First-principles data

Compound  System  Functional  Remark  Average reaction energy per adsorbate (uncoated surface and gas as reference, negative = favourable) [eV]
bare α-Al2O3(1-102)  ordered monolayer of the carboxylic acid C7H6O2 (R-COOH → RCOO* + H*, R = phenyl, H* on a surface anion), 2.74 molecules per nm², 2 per cell  optB88-vdW on rev-vdW-DF2 geometries  not checked against measurements  -3.41